DFT results

KSb<sub>5</sub>S<sub>8</sub> (Pc) / DFT (PBEsol) / lattice constant a: 8.158 Å / lattice constant b: 19.286 Å / lattice constant c: 11.857 Å / cell angle β: 131.50 degrees
La<sub>4</sub>Cu<sub>6</sub>MnS<sub>10</sub> (P-1) / LAK / lattice constant a: 6.781 Å / lattice constant b: 7.399 Å / lattice constant c: 8.978 Å / cell angle α: 83.56 degrees / cell angle β: 74.46 degrees / cell angle γ: 89.76 degrees